{"formula": "monoclinic KH2PO3S", "sg": "Cm", "case": "neutral H vacancy defect (VH), 32-atom cell, from the pure elements", "xc": "DFT-PBEsol", "ΔEf [eV]": 2.44}
{"formula": "monoclinic GeSi2N4", "sg": "P21/m", "case": "neutral N self-interstitial (N_{i}), 28-atom cell, from the pure elements", "xc": "DFT-PBE", "remark": "doubtful: it includes the strain energy of another functional's geometry", "ΔEf [eV]": 4.92}
{"formula": "GeSi5C5Sn", "sg": "P3m1", "case": "neutral Si vacancy (site 3 of 5), 36-atom cell, from the pure elements", "xc": "DFT-PBEsol", "ΔEf [eV]": 5.03}
{"formula": "ScSbSeTe2", "sg": "R3m", "case": "neutral Sb-on-Te antisite (next to 3 Sb), under -1% of biaxial strain in the (0001) plane (on the ordered crystal's own axes), 35-atom cell, from the pure elements", "xc": "DFT-r2SCAN", "remark": "doubtful: it includes the strain energy of another functional's geometry", "ΔEf [eV]": 0.10}